DFT results

Formula  Case  Theory  Remark  d_TS(H–O) of the bond formed in the reaction [Å]  d_TS(H–Si) of the bond formed in the reaction [Å]  Transition-state distance of the cleaved H-H bond [Å]  O–Si separation at the saddle point for the bond that breaks [Å]  Lower bound on the imaginary frequency of the transition state [cm-1]  Zero-point energy difference between the transition state and the separated reactants [eV]
methylated a-SiO2 slab modeling SiOCH, bearing 2.8 Si-CH3 groups and 1.4 OH groups per nm²  reaction CH3O3S* + H2 → MeSO3H + H* at a full inhibitor layer of methanesulfonic acid (bound by MeSO3H + OH* → CH3SO3* + H2O; 0.7 per nm²), 1.45 nm² of surface per supercell  r2SCAN+rVV10  one patch of a glass that a learned potential made; the slab may have a lower form  1.03  1.53  1.28  2.01  67  0.21